Calculated properties

nickel monoaluminide (NiAl) (No. 221), randomly placed interstitial C atoms, 11.8 defects/100 lattice sites, MLIP-chosen starting site; PBEsol (remark: the interstitials may not be on their most stable site; many interstitials left their starting site; many defects may have changed form on relaxing; a cell changed shape, which a film might not allow); shortest C–C distance 2.89 angstrom; smallest separation between any carbon atom and its nearest aluminum neighbour 1.94 angstrom; smallest separation between any carbon atom and its nearest nickel neighbour 1.81 angstrom; shortest Al–Al distance 2.60 angstrom; smallest separation between any aluminum atom and its nearest nickel neighbour 2.26 angstrom; shortest Ni–Ni distance 2.40 angstrom
copper dialuminide (CuAl2) (No. 140), randomly placed interstitial C atoms, 11.9 defects per 100 lattice sites; PBEsol; shortest C–C distance 3.14 angstrom; smallest separation between any carbon atom and its nearest copper neighbour 2.18 angstrom; smallest separation between any carbon atom and its nearest aluminum neighbour 1.93 angstrom; shortest Cu–Cu distance 2.38 angstrom; smallest separation between any copper atom and its nearest aluminum neighbour 2.32 angstrom; shortest Al–Al distance 2.52 angstrom
W (Im-3m), randomly placed interstitial C atoms, 3.0 per 100 lattice sites; PBEsol; shortest C–C distance 3.68 angstrom; smallest separation between any carbon atom and its nearest tungsten neighbour 1.94 angstrom; shortest W–W distance 2.53 angstrom
tantalum nitride (TaN) (No. 187), randomly placed C atoms on N sites, c = 5.9/100 per lattice site, or 12% relative to N sites only; PBEsol; shortest C–C distance 2.87 angstrom; smallest separation between any carbon atom and its nearest nitrogen neighbour 2.86 angstrom; smallest separation between any carbon atom and its nearest tantalum neighbour 2.20 angstrom; shortest N–N distance 2.85 angstrom; smallest separation between any nitrogen atom and its nearest tantalum neighbour 2.19 angstrom; shortest Ta–Ta distance 2.84 angstrom
tungsten carbide (WC) (No. 187), randomly placed C vacancies, c = 11.8/100 per lattice site, or 24% relative to C sites only; PBEsol; shortest C–C distance 2.70 angstrom; smallest separation between any carbon atom and its nearest tungsten neighbour 2.09 angstrom; shortest W–W distance 2.62 angstrom
rhodium aluminide (RhAl) (No. 221), randomly placed interstitial C atoms, 11.8 defects per 100 lattice sites; PBEsol (remark: a cell changed shape, which a film might not allow; not fully relaxed); shortest C–C distance 2.54 angstrom; smallest separation between any carbon atom and its nearest aluminum neighbour 1.85 angstrom; smallest separation between any carbon atom and its nearest rhodium neighbour 1.88 angstrom; shortest Al–Al distance 2.53 angstrom; smallest separation between any aluminum atom and its nearest rhodium neighbour 2.39 angstrom; shortest Rh–Rh distance 2.67 angstrom
ruthenium aluminide (RuAl) (No. 221), randomly placed interstitial C atoms, 6.1 defects per 100 lattice sites; PBEsol; shortest C–C distance 3.07 angstrom; smallest separation between any carbon atom and its nearest aluminum neighbour 1.89 angstrom; smallest separation between any carbon atom and its nearest ruthenium neighbour 1.94 angstrom; shortest Al–Al distance 2.39 angstrom; smallest separation between any aluminum atom and its nearest ruthenium neighbour 2.39 angstrom; shortest Ru–Ru distance 2.81 angstrom
tantalum (Ta) (No. 229), randomly placed interstitial C atoms, 12.0 defects per 100 lattice sites; PBEsol; shortest C–C distance 2.82 angstrom; smallest separation between any carbon atom and its nearest tantalum neighbour 1.96 angstrom; shortest Ta–Ta distance 2.52 angstrom
Mo80C20 (amorphous), structure obtained by quenching the liquid; PBEsol (remark: a learned potential made the glass); minimum C–C interatomic distance 2.68 angstrom; minimum C–Mo pair distance r_min 1.99 angstrom; minimum Mo–Mo interatomic distance 2.39 angstrom
Cu65C35 (amorphous), structure obtained by quenching the liquid; PBEsol (remark: some light atoms bonded to each other; not fully relaxed; a learned potential made the glass); minimum C–C interatomic distance 1.28 angstrom; minimum C–Cu pair distance r_min 1.82 angstrom; minimum Cu–Cu interatomic distance 2.33 angstrom